CS₂ (carbon disulfide) in Cmce by DFT (LDA) (remark: doubtful: it relaxed to a cell whose proportions differ from the given one's by over 8%) -> electron effective mass 0.57 m₀
Sn₃Br₄I₂ in P-3m1 by r2SCAN+rVV10 -> electron effective mass 0.53 m₀
langasite-type Ca₃Al₃Si₂TaO₁₄ by DFT (r2SCAN) (remark: doubtful) -> electron effective mass 2.29 m₀
chalcopyrite zinc germanium phosphide, under biaxial strain of -1.5% in the (110) plane by WC (remark: doubtful) -> electron effective mass 0.37 m₀
CdTiWO₆ in P-31c by OFR2 (remark: doubtful) -> electron effective mass 1.50 m₀
YSc₃In₂N₆ in Amm2, (001) biaxial strain, ε∥ = -3.6%, ε⊥ = 0 by AM05 (remark: doubtful) -> electron effective mass 0.33 m₀
CdI2-type nickel dioxide, +1.6% [1-100] uniaxial strain, lateral dimensions fixed by r2SCAN+rVV10 (remark: doubtful) -> electron effective mass 0.77 m₀
Cd₃HgZn₄Se₈ in R3m, under an applied pressure of 4.5 GPa by DFT (PBEsol) (remark: doubtful: the gap is so narrow that the bands may be inverted) -> electron effective mass 0.05 m₀
C₁₅H₁₅N₃O₂ in P-1, under an applied pressure of 3 GPa by vdW-DF2 -> electron effective mass 2.57 m₀
Sr2SnO4 in P42/ncm, +1.2% biaxial strain in the (001) plane by DFT (r2SCAN) -> electron effective mass 0.40 m₀
YGaI2Cl2 in P-1, +2% biaxial strain in the (001) plane by vdW-DF (remark: doubtful) -> electron effective mass 1.33 m₀
C₆H₄F₄I₂N₂ in P-1 by HSE06+D3 (remark: doubtful) -> electron effective mass 5.29 m₀